DFT results

compound; method; remark; n at 1550 nm
amorphous Ge34Te35Se31; r2SCAN with HSE06's shift; a learned potential made the glass; 3.423
amorphous Ge-Si-Te (35 at.% Si and 30 at.% Te, balance Ge); r2SCAN with HSE06's shift; a learned potential made the glass; 4.355